Simulation summary

formula, symmetry, system, functional, remark, result
VMnFeSn, F-43m, -, r²SCAN, "doubtful: a missing or small moment may come from starting with too little spin, or none", ρ_calc 8.932 g/cm3; mean distance to the closest neighbouring atom 2.568 Å; cell length a 5.930 Å; mean bond length between the V site and its 8 nearest neighbours 2.568 Å
strontium gold antimonide (Sr₂AuSb), "Amm2, orthorhombic", -, r²SCAN, -, ρ_calc 6.365 g/cm3; mean distance to the closest neighbouring atom 3.213 Å; cell length a 4.760 Å; lattice parameter b 4.488 Å; unit-cell parameter c 12.07 Å; shortest Au nearest-neighbor distance 3.128 Å
yttrium molybdenum germanide (YMoGe), "P4/nmm, tetragonal", -, GGA-PBEsol, -, ρ_calc 7.385 g/cm3; mean distance to the closest neighbouring atom 2.742 Å; cell length a 3.887 Å; unit-cell parameter c 7.664 Å; mean bond length between the Mo site and its 8 nearest neighbours 2.709 Å
calcium platinum silicide (Ca₂Pt₃Si), "R3̄m, rhombohedral", -, r²SCAN, -, ρ_calc 10.71 g/cm3; mean distance to the closest neighbouring atom 2.699 Å; cell length a 5.573 Å; unit-cell parameter c 11.99 Å; mean bond length between the Pt site and its 12 nearest neighbours 2.906 Å
Ti3RuAl3Sn2, P-62m, -, r²SCAN, -, ρ_calc 5.821 g/cm3; mean distance to the closest neighbouring atom 2.587 Å; cell length a 6.856 Å; unit-cell parameter c 3.945 Å; mean bond length between the Ti site and its 11 nearest neighbours 2.992 Å
Cu2 Ge1 Mg1 Se2 Te2, "Fmm2, orthorhombic", -, r²SCAN, -, ρ_calc 5.207 g/cm3; mean distance to the closest neighbouring atom 2.487 Å; cell length a 8.400 Å; lattice parameter b 8.427 Å; unit-cell parameter c 11.48 Å; Se–neighbour distance averaged over the 4 closest atoms 2.480 Å
intermetallic TaPt₂Al, "P4/mmm, tetragonal", -, r²SCAN, -, ρ_calc 16.32 g/cm3; mean distance to the closest neighbouring atom 2.685 Å; cell length a 2.881 Å; unit-cell parameter c 7.334 Å; mean bond length between the Pt site and its 13 nearest neighbours 2.830 Å
intermetallic LiTaIrAl, "F4̄3m, cubic", +4.5% (001) biaxial strain, r²SCAN, -, ρ_calc 11.21 g/cm3; mean distance to the closest neighbouring atom 2.700 Å; d_min(Al–first shell) 2.700 Å; distance from Al to its farthest first-shell neighbor 2.700 Å; out-of-plane strain normal to (001) -4.004 %